DFT results

Y<sub>4</sub>Cu<sub>7</sub>Be<sub>2</sub>Si<sub>7</sub> (P1, no. 1) by DFT-PBE -> bulk modulus 114 GPa
Ta<sub>2</sub>NiB<sub>2</sub> (Immm, no. 71) by DFT-r2SCAN -> bulk modulus 289 GPa
MoO3 (Pm-3m), no spin by r2SCAN+rVV10 -> bulk modulus 235 GPa
monoclinic RbLi2YF6 (P21/m) by DFT-r2SCAN -> bulk modulus 51 GPa